First-principles data

NaSn3 [Pm-3m], -1.2% uniaxial strain along [001] / r2SCAN / density of states within about 0.2 eV of the Fermi level: 0.425 states/eV per atom / energy relative to the unstrained cell: 0.454 meV/atom / uniaxial stress, positive in tension: -0.526 GPa